DFT results

Calculations on RuIrCuAl [P4mm] with DFT (PBEsol) yield a lowest optical phonon at the zone centre (negative if imaginary) of 154.1 cm⁻¹.